DFT results

ordered In0.5Ga0.25Al0.25Sb0.25P0.75 (space group #6) | DFT-LDA (remark: doubtful: it includes the strain energy of another functional's geometry) | E_mix (ref. Ga3AlSbP3 and In3AlSbP3, both Pm): -21.08 meV atom⁻¹